{"compound": "ordered Cd0.5Zn0.5O(11-20) surface", "space_group": "P3m1, trigonal", "system": "t_film = 3.4 Å", "method": "DFT (PBE)", "ionization potential (IP) [eV]": 5.85}
{"compound": "orthorhombic Cu2GeSe3(100) surface", "space_group": "Imm2, orthorhombic", "system": "t_film = 10.1 Å", "method": "DFT-LDA", "remark": "doubtful", "DOS near E_F (about ±0.2 eV) [states/eV per atom]": 0.267}